DFT results

Cu$_{3}$Al(100) deposited on Tl$_{2}$O(0001) by r2SCAN+rVV10 with HSE06 band edges (remark: this method failed a lab check: a barrier's change between two metals on one substrate) => electron barrier -0.20 eV, hole barrier 1.16 eV
Al3Sc(111) on TaB(101) (CrB structure) by r2SCAN+rVV10 => work of separation 3.46 J/m², work of adhesion (at most twice the metal's surface energy) 3.00 J/m², contact angle 0 degrees, spacing 1.77 Å
ZnGeO$_{3}$(0001) on HfS$_{2}$(0001) by r2SCAN+rVV10 with HSE06 band edges => valence offset (film less substrate) 0.19 eV, conduction offset (film less substrate) 2.81 eV
MgCu2 on Ge(001) by r2SCAN with HSE06 band edges (remark: this method failed its lab check) => electron barrier 0.36 eV, hole barrier 0.29 eV
Ga3Al on amorphous HfO2 by r2SCAN with HSE06 band edges (remark: a learned potential made the glass; doubtful) => hole barrier 4.176 eV
Gd$_{3}$Si$_{5}$/O-terminated diamond(100) contact by r2SCAN with HSE06 band edges (remark: this method failed its lab check; 4f levels left out) => electron barrier 2.91 eV, hole barrier 2.39 eV
BaO(100) on InN(10$\bar{1}$0) by r2SCAN+rVV10 with HSE06 band edges => valence offset (film less substrate) -0.79 eV, conduction offset (film less substrate) 1.75 eV
crystalline HfTiN$_{2}$ electrode on a-HfSiO$_{4}$, interfacial oxygen 2 nm⁻² by r²SCAN (remark: a learned potential made the glass; this method failed its lab check) => effective work function 4.253 eV